Simulation summary

## Nd2 O4 [No. 12]
r²SCAN results
crystallographic density D_x: 6.69 g/cm^3
E_hull (compound itself excluded from the hull): -58 meV per atom

## CsGaO2 [I-42d]
PBE results
crystallographic density D_x: 5.30 g/cm^3
E_hull (compound itself excluded from the hull): -111 meV per atom
atomization energy per atom: 4.14 eV/atom